| Compound | Symmetry | Functional | E_f [eV per atom] |
|---|---|---|---|
| Mg3Cu3As4 | P-43m | PET-OMat-S (machine-learned potential) | -0.14 |